First-principles data

formula  case  method  remark  result
V_O near the a-HfO$_2$/a-In$_2$O$_3$ interface  5.4 Å deep in the a-HfO$_2$ layer measured from interface 1, bonded to 2 Hf  HSE  one site in one model  total spin magnetization in charge state 0 0.00 μ_B; shortest Hf-Hf distance across the vacancy in charge state 0 3.38 Å
amorphous In-Ga oxide (In:Ga = 1:1)  hydroxyl's O at interstitial H (charge +1)  r²SCAN  such values missed their lab check; a learned potential made the glass; some sites include a lasting rearrangement of the glass  mean abs(C_Q) of ¹⁷O over 5 sites coordinated by 3 In 4.92 MHz; mean magnitude of the ¹⁷O quadrupolar coupling constant C_Q over the 9 sites coordinated by 1 In and 1 Ga 5.88 MHz
reaction WOF$_4$* + H* → WOF$_3$* + HF* on Si-terminated tetragonal WSi$_2$(112) precovered with 7.2 H per nm²  surface cell area 1.24 nm²  RPBE//rev-vdW-DF2  it binds differently on the clean surface  change in transition-state energy from the clean surface, with both energies relative to the gas 0.20 eV
short-circuited Rh(001)/PbTiO$_3$(001)/Rh(001) capacitor with a tetragonal P4mm film  16 cation planes thick, ending in TiO$_2$ below and PbO above, fcc Rh strained to fit the film, abrupt single-domain model, polarized toward the top interface, planes counted from the interface that the polarization points away from  r2SCAN+rVV10  not checked against measurements  LDOS at E$_F$ (cation plane 13) 0.00088 per eV per cation; LDOS at E$_F$ (cation plane 14) 0.0024 per eV per cation; LDOS at E$_F$ (cation plane 15) 0.020 per eV per cation; LDOS at E$_F$ (cation plane 16) 0.093 per eV per cation